ordered GaSe0.875S0.125 [Pm] | r2SCAN+D4 (remark: doubtful: it includes the strain energy of another functional's geometry) | ΔH_f -0.69 eV/atom
FePtNi6 [Cmcm] | rVV10 (remark: doubtful: it includes the strain energy of another functional's geometry) | ΔH_f -0.02 eV/atom
GeSb2Te4 [I-4m2] | DFT-PBE | ΔH_f -0.01 eV/atom [experimental value: GeSb2Te4 (layered tetradymite-like, R-3m): formation enthalpy -79.14 kJ/mol (298 K, silver-saturated, extrapolated from 455-505 K, EMF of galvanic cells)]
BiSbTe3 [Immm] | PET-OMAD-S (machine-learned potential) | ΔH_f -0.07 eV/atom
TiO2 (titanium dioxide) [P6422] | DFT-PBEsol | ΔH_f -3.04 eV/atom [experimental value: TiO2 (rutile, P42/mnm): formation enthalpy -944 kJ/mol, or -3.261 eV/atom (298 K)]
1T-chromium diselenide | DFT-r2SCAN (remark: doubtful: it includes the strain energy of another functional's geometry) | ΔH_f -0.63 eV/atom
Al2Cu3Pt3 [R-3m] | vdW-DF-cx (remark: doubtful: it includes the strain energy of another functional's geometry) | ΔH_f -0.37 eV/atom
CsNaSe [F-43m] | SCAN | ΔH_f -1.06 eV/atom
HfSi3C4 [P3m1] | DFT-PBEsol | ΔH_f -0.11 eV/atom
Cd3Hg3S5Se [P3m1] | DFT-r2SCAN | ΔH_f -0.49 eV/atom
GeSi3Ti3Zr [Pm] | rSCAN (remark: doubtful: it includes the strain energy of another functional's geometry) | ΔH_f -0.79 eV/atom
S7SeTa2W2 [P3m1] | DFT-PBE (remark: doubtful: it includes the strain energy of another functional's geometry) | ΔH_f -0.93 eV/atom